Calculated properties

With DFT-HSE06, we obtain for the zirconium–germanium complex (ZrAl–GeAl) in α-Al2O3 in R-3c (charge -1, spin 1/2, about C3 symmetry, nucleus: Al with 6 O at 1.85 to 1.98 Å, 4.75 Å from the atom with the most spin, mean of 3 alike) (remark: the isotropic part lacks core polarization) an isotropic ²⁷Al hyperfine coupling a of 4.72 MHz and an axial ²⁷Al hyperfine coupling b (A∥ = a + 2b) of 0.33 MHz.

Calculations on chromium at the aluminum position (CrAl) in AlN (charge -1, spin 2, about C3v symmetry, nucleus: Al with 4 N at 1.85 to 1.91 Å, 3.08 Å from the atom with the most spin, mean of 3 alike) with r²SCAN on HSE06 geometries (remark: the isotropic part lacks core polarization) yield an isotropic ²⁷Al hyperfine coupling a of 2.43 MHz and an axial ²⁷Al hyperfine coupling b (A∥ = a + 2b) of 0.65 MHz.